r²SCAN+rVV10 run on bare W(110), reaction Hf(NMe2)4 → Hf(NMe2)3* + NMe2* (Hf(NMe2)4 = tetrakis(dimethylamido)hafnium) at a full inhibitor layer of trimethoxy(propyl)silane (bound by Si(nPr)(OMe)3 → SiC5H13O2* + CH2O* + ½ H2; 2.0 per nm²), 1.48 nm² cell (remark: the inhibitors move aside, over an unknown barrier) finished: Bader partial charge on the reacting W atom in the transition-state structure = 0.43 e, Bader partial charge on the reacting Hf atom in the transition-state structure = 2.45 e, Bader partial charge on the reacting N atom in the transition-state structure = -1.19 e